Calculations on a freestanding (0001)-oriented film of wurtzite ZnO (P63mc, 6 cation layers thick) (2×2 cell, with 3 × (Cl⁻ added on the positive face and H⁺ added on the negative face) per 36 Å² cell) with r2SCAN+rVV10 (remark: not checked against measurements) yield an interlayer spacing between cation layers 1 and 2 (numbered from the positively polarized surface) of 2.695 angstrom, an interlayer spacing between cation layers 2 and 3 (numbered from the positively polarized surface) of 2.644 angstrom, an interlayer spacing between cation layers 3 and 4 (numbered from the positively polarized surface) of 2.642 angstrom, an interlayer spacing between cation layers 4 and 5 (numbered from the positively polarized surface) of 2.643 angstrom and an interlayer spacing between cation layers 5 and 6 (numbered from the positively polarized surface) of 2.649 angstrom.
With r2SCAN+rVV10, we obtain for a free-standing (011) film of 8 cation layers cut from polar orthorhombic (Pca21) Hf0.5Zr0.5O2 (polar axis c, Hf and Zr in alternate planes, with 1 × (O replaced by NH) on each face per 37 Å² cell) (remark: not checked against measurements; it may have no barrier to the lower form; only metastable) an interlayer spacing between cation layers 1 and 2 (numbered from the positively polarized surface) of 1.388 angstrom, an interlayer spacing between cation layers 2 and 3 (numbered from the positively polarized surface) of 2.008 angstrom, an interlayer spacing between cation layers 3 and 4 (numbered from the positively polarized surface) of 1.726 angstrom, an interlayer spacing between cation layers 4 and 5 (numbered from the positively polarized surface) of 2.019 angstrom, an interlayer spacing between cation layers 5 and 6 (numbered from the positively polarized surface) of 1.550 angstrom and an interlayer spacing between cation layers 6 and 7 (numbered from the positively polarized surface) of 1.940 angstrom.
Calculations on a free-standing (010) film of 6 cation layers cut from monoclinic (P21/c) ZrO2 (with 1 × (3 O replaced by 2 N) on each face per 27 Å² cell) with r2SCAN+rVV10 (remark: not checked against measurements) yield a separation of cation layers 1 and 2 (layer 1 outermost, mean of the two faces) of 2.165 angstrom.
With r2SCAN+rVV10, we obtain for an unsupported (10-10)-oriented slab of 4 cation layers from the P-3m1 hexagonal polymorph of La2O3 (indexed on a 3.9 × 3.9 × 6.1 Å cell, 2×1 cell, with 5 H2O taken up on each face per 48 Å² cell) (remark: not checked against measurements) a separation of cation layers 1 and 2 (layer 1 outermost, mean of the two faces) of 3.490 angstrom and a separation of cation layers 2 and 3 (layer 1 outermost, mean of the two faces) of 3.411 angstrom.
Calculations on a free-standing (100) film of 6 cation layers cut from α-PbO2-type (Pbcn) TiO2 (indexed on a 4.5 × 5.5 × 4.9 Å cell, with 3 H2O taken up on each face per 27 Å² cell) with r2SCAN+rVV10 (remark: not checked against measurements) yield a separation of cation layers 1 and 2 (layer 1 outermost, mean of the two faces) of 2.275 angstrom, a separation of cation layers 2 and 3 (layer 1 outermost, mean of the two faces) of 2.262 angstrom and a separation of cation layers 3 and 4 (layer 1 outermost, mean of the two faces) of 2.265 angstrom.
Calculations on a free-standing (001) slab of polar orthorhombic (Pca21) HfO2 with 6 cation layers (polar axis c, with 1 H2O taken up on each face per 26 Å² cell, faces named by its polarization as cut) with r2SCAN+rVV10 (remark: not checked against measurements; the film left that phase as it relaxed, and what it became depends on the search) yield an interlayer spacing between cation layers 1 and 2 (numbered from the positively polarized surface) of 2.613 angstrom, an interlayer spacing between cation layers 3 and 4 (numbered from the positively polarized surface) of 2.623 angstrom and an interlayer spacing between cation layers 5 and 6 (numbered from the positively polarized surface) of 2.592 angstrom.